## LaTiSi$_{3}$ (P6$_{3}$/mmc, no. 194)
PET-OMAD-S (machine-learned potential) results
Hill-averaged shear modulus G$_{H}$: 62.69 GPa
polycrystalline Young's modulus (Hill): 156.7 GPa
c$_{11}$: 213.9 GPa
c$_{12}$: 79.12 GPa
c$_{13}$: 46.31 GPa
c$_{33}$: 177.8 GPa

## Al$_{7}$P$_{2}$As$_{4}$Sb (R3m, no. 160)
DFT-PBEsol results
Hill-averaged shear modulus G$_{H}$: 39.00 GPa
polycrystalline Young's modulus (Hill): 99.13 GPa
c$_{11}$: 131.3 GPa
c$_{12}$: 45.76 GPa
c$_{13}$: 38.32 GPa

## RbKAuSb (Ama2, no. 40)
MACE-MPA-0 (machine-learned potential) results
Hill-averaged shear modulus G$_{H}$: 7.66 GPa
polycrystalline Young's modulus (Hill): 20.18 GPa
Poisson's ratio ν$_{H}$ in the Hill approximation: 0.318
polycrystalline longitudinal sound velocity: 2.397 km s⁻¹
transverse sound velocity v$_{t}$ of the polycrystalline aggregate: 1.238 km s⁻¹
Debye temperature from elastic constants: 124.0 K

## Y$_{2}$InCu$_{3}$O$_{6}$ (C2/m, no. 12)
DFT-PBEsol results
Hill-averaged shear modulus G$_{H}$: 33.05 GPa
polycrystalline Young's modulus (Hill): 91.30 GPa
highest zone-center phonon frequency of the computed cell: 665.2 cm⁻¹
enthalpy of mixing ΔH$_{mix}$ from the R$\bar{3}$m end members YCuO$_{2}$ and InCuO$_{2}$: 24.21 meV per atom
Poisson's ratio ν$_{H}$ in the Hill approximation: 0.381
polycrystalline longitudinal sound velocity: 5.607 km s⁻¹